Simulation summary

- ditantalum carbide (space group P-3m1, no. 164), interstitial O diffusion, transition state (highest barrier) for 3D diffusion, O surrounded by 6 Ta, host C off its lattice positions: r2SCAN meta-GGA O LVM energy (lowest of 3 modes, fixed host) 44 meV, energy quantum of the second-highest of the three localised oxygen vibrations with the host held fixed 48 meV, ħω_max of the three O modes (fixed host) 50 meV
- amorphous SiO2 with one OH group to six Si (modelled as Si36O75H6), reaction Si-OH + H2S → Si-SH + H2O of one molecule with one Si-OH bond, at one 1.61 Å bond picked as typical, with the attacked Si bonded to 4 O, and the leaving O to 1 H and 1 Si at an angle of 120° to the bond: PBE0-D3(BJ) on r2SCAN+rVV10 geometries (remark: barely checked against measurements; the glass is a bond-switching model; probably about 0.2 eV too low, to judge by coupled cluster on molecules) transition-state energy relative to the gas-phase molecule and pristine glass 1.57 eV, E<sub>act</sub> with respect to the molecule's most favorable state next to the bond 2.06 eV
- adsorbed SiI<sub>2</sub> on Si-terminated Mo<sub>3</sub>Si(110) carrying 4.4 pre-adsorbed Cl per nm², in-plane cell area 1.35 nm²: rev-vdW-DF2 minimum bond length from adsorbed-species iodine to surface molybdenum 2.90 Å, nearest-neighbour distance from adsorbate Si to surface Si 2.39 Å, minimum bond length from adsorbed-species silicon to surface molybdenum 2.47 Å, length of the longest I-Si bond within the adsorbed species 2.63 Å
- baddeleyite (zirconium(IV) oxide), point defect Mg<sub>Zr</sub>, C1 geometry, q = -2: RPBE at r2SCAN's lattice interatomic distance d_Mg–O from the defect Mg, averaged over 2 adjacent O atoms 2.067 Å
- (001)-oriented GaAs with a clean c(4×4)α surface, reaction In(CH3)3(g) → In(CH3)2* + CH3* (dissociative adsorption; In(CH3)2 goes to the As atom and CH3 to the Ga atom) at the two atoms of one dimer (bare Ga and bare As), mid-block dimer, 1.28 nm² periodic cell: HSE06-D3(BJ)//r2SCAN+rVV10 (remark: not checked against measurements) adsorption energy before reaction (negative if bound) -0.76 eV
- reaction 7/2 [Al(N(CH3)2)3]2(g) + ZrBr4(g) → ZrAl3(s) + 4 Al(N(CH3)2)2Br(g) + 13 CH3NCH2(g) + 13/2 H2(g): r2SCAN+rVV10//rev-vdW-DF2 (remark: this method missed its lab check, putting depositions too far uphill) electronic reaction energy ΔE<sub>r</sub> 27.04 eV, thermodynamic driving force as ΔG of reaction at 200 °C, each gas at 1 bar 9.87 eV, thermodynamic driving force as ΔG of reaction at 300 °C, each gas at 1 bar 6.82 eV, thermodynamic driving force as ΔG of reaction at 400 °C, each gas at 1 bar 3.76 eV
- SiH<sub>4</sub>* dissociation to SiH<sub>3</sub>* + H* on the (111) face of Si-terminated CoSi<sub>2</sub> carrying 1.8 PF<sub>3</sub> per nm², in-plane cell area 1.12 nm²: r2SCAN+rVV10//rev-vdW-DF2 (remark: not checked against measurements) ΔE<sub>rxn</sub> (species adsorbed separately) -1.23 eV
- bare Ir(111) surface, band of the bend of CH bonded to two C and Ir (the 5th highest in wavenumber of 5 such; 3 modes per cell) at the reacting site after the step RuCp2 → Ru(C5H5)* + C5H5*, in-plane cell area of 1.0 nm²: rev-vdW-DF2 (remark: not checked against measurements; the product may have lower forms) infrared intensity I<sub>⊥</sub> (per cell, field perpendicular to the surface plane) 3.3 km/mol
- OH-terminated α-cristobalite SiO<sub>2</sub>(101) with 4.9 single Si-OH groups per nm², band of the Si-O stretch of OH bonded to Si (the lower in wavenumber of 2 such; 2 modes per cell) at the reacting site after the step O-Ru(C5H5)* + HCOOH → O-Ru(O2CH)* + CpH (earlier: RuCp2 binds at O-H and loses Cp as CpH), in-plane cell area of 1.6 nm²: r2SCAN+rVV10 (remark: such values missed their lab check in r2SCAN+rVV10; the product may have lower forms) intensity-weighted harmonic frequency ΣI_iω_i/ΣI_i 929 cm^-1, harmonic frequency of the deuterated isotopologue (D replacing H) 928 cm^-1
- P21/c monoclinic phase of Hf<sub>0.5</sub>Zr<sub>0.5</sub>O<sub>2</sub> with Al dopants on 12.5% of cation sites and Mo co-dopants on 6.25%, fully relaxed, single Hf<sub>13</sub>Zr<sub>13</sub>Al<sub>4</sub>Mo<sub>2</sub>O<sub>64</sub> SQS: r2SCAN+rVV10 mass density 7.385 g/cm³, effective polar phonon frequency 317 cm^-1
- niobium trialuminide (space group I4/mmm, no. 139), point defect K<sub>Nb</sub>: PBEsol on r2SCAN geometries (remark: not checked against measurements) defect formation energy of dissolved K, chemical potentials fixed by bulk K and bulk Nb 5.15 eV
- non-crystalline In–Ga–Zn oxide with [In]:[Ga]:[Zn] = 3:2:1, Ga atom (neighbours O at 1.85, 1.91, 1.99, 2.00 and 2.02 Å; nearest metal In at 3.04 Å; 2.62 Å from the defect) at interstitial H (charge +1; as a hydroxyl; nearest metals In at 2.6 Å, In at 2.6 Å, Ga at 2.6 Å, Ga at 2.7 Å and In at 3.0 Å): HSE06 on r2SCAN geometries (remark: such values missed their lab check; a learned potential made the glass) nuclear quadrupole coupling constant C_Q of ⁷¹Ga -14.9 MHz, EFG asymmetry parameter η 0.86
- amorphous InGaZnO<sub>4</sub> with a surface OH concentration of 6.9 per nm², reaction O-SiH2Cl* + H2O → O-SiH2(OH)* + HCl (co-reactant's ligand exchange; following O-H* + SiH2Cl2 → O-SiH2Cl* + HCl; the grafted Si is bonded to one O of the surface), A = 1.16 nm² per surface cell: r2SCAN+rVV10 (remark: one patch of a glass that a learned potential made; other bonds change too; the saddle covers only part of the step) zero-point vibrational energy (ZPVE) correction to the barrier height, measured from the adsorbed state 0.02 eV, ΔZPE of the transition state relative to the separated reactants 0.13 eV
- extra cobalt atom in a bond-switched, ordinary-density glassy SiO<sub>2</sub> model, for q = 0, averaged over cells with only the lowest-energy site of each counted: r2SCAN meta-GGA (remark: the glass is a bond-switching model) Bader charge on the Co atom 0.43 e, total spin magnetic moment 1 μB
- pristine Rh(111), surface Rh atom (bonded to H and 9 Rh; level with the adsorbate-free surface's top heavy atom; one of 6 alike) beside reacted SiH3(NEt2) (split into C4H10NSi (on Rh) and 3 × H (on Rh)), θ = 1.01 nm⁻²: r2SCAN on r2SCAN+rVV10 geometries (remark: other products may be lower) Q<sub>Bader</sub> of Rh (ground state) -0.01 e, final-state Bader charge of Rh, including the core-hole charge -0.13 e
- free-standing hexagonal BN monolayer with one N atom replaced by Mo: rev-vdW-DF2 lowest-energy charge state for a mid-gap Fermi level 0.00 e